First-principles data

Formula; Symmetry; Case; Method; Result
Al5RhPa; #123; (102)-oriented surface; DFT-r2SCAN; work function φ 4.0 eV
Al5W; #182; (11-22)-oriented surface; DFT-r2SCAN; surface energy γ 1.7 J/m²